* CuPt-ordered GaInAs2 [R3m], (11-20) surface, 4.2 Å film: DFT (r2SCAN) CBM depth below vacuum 3.5 eV
* InGaTe2 (indium gallium telluride) [P63mc], two-dimensional crystal, layer count 2: DFT (LDA) (remark: doubtful) CBM depth below vacuum 4.3 eV